post-perovskite Fe2O3 (biaxial ε∥ = -0.8%, (001) plane) was studied in r2SCAN meta-GGA, where its lattice constant a equals 2.811 Å, its lattice constant b equals 9.328 Å, its lattice constant c equals 7.283 Å, its density equals 5.554 g/cm³, its mean distance to the nearest neighbour equals 1.997 Å and its shortest distance from Fe to its first shell of neighbours equals 1.995 Å. Measurements on unstrained Fe2O3 (haematite, R-3c) find a density of 5.3 g/cm³ (specific gravity).